Simulation summary

When Ti4N (Pmna, orthorhombic) is calculated with r²SCAN, the total magnetic moment per atom is 0.00 μB/atom.

We ran HSEsol on Hg27PS26 (F-43m, cubic) and found that its total magnetic moment per atom is 0.00 μB/atom.

We ran HSE06 on CdZn3Se4 (P-43m) and found that its total magnetic moment per atom is 0.00 μB/atom.

When CoIr16Si15 (Cm, monoclinic) is calculated with r²SCAN (remark: the magnetic order is undecided), the total magnetic moment per atom is 0.00 μB/atom.

We ran r²SCAN on Lu3Ni6Si2 (Im-3m, cubic) and found that its total magnetic moment per atom is 0.00 μB/atom.

When Mg2In2S5 (P3m1, trigonal) is calculated with r2SCAN+rVV10, the total magnetic moment per atom is 0.00 μB/atom.

We ran LDA on molybdenum and found that its total magnetic moment per atom is 0.00 μB/atom.

When Ag2MgSnTe4 (I-4, tetragonal) is calculated with r²SCAN, the total magnetic moment per atom is 0.00 μB/atom.

We ran r2SCAN+rVV10 on TeSe3O (P1, triclinic) and found that its total magnetic moment per atom is 0.00 μB/atom.

We ran r²SCAN on calcium indate (Pnma, orthorhombic) and found that its total magnetic moment per atom is 0.00 μB/atom.

We ran LDA on Y2Ir3Si5 (Ibam, orthorhombic) and found that its total magnetic moment per atom is 0.00 μB/atom.

When Mg2HfN2 (P-3m1, trigonal) is calculated with r2SCAN+rVV10, the total magnetic moment per atom is 0.00 μB/atom.

When Ba8Sr7CaTi16O48 (I4/mmm, tetragonal) is calculated with r2SCANh, the total magnetic moment per atom is 0.00 μB/atom.

We ran r2SCANh on LaLu6In5O18 (Cm) and found that its total magnetic moment per atom is 0.00 μB/atom.

When ScZrN2 (P4/mmm, tetragonal) is calculated with r²SCAN, the total magnetic moment per atom is 0.00 μB/atom.

When CaNi27Si26 (Pm-3m, cubic) is calculated with r²SCAN, the total magnetic moment per atom is 0.00 μB/atom.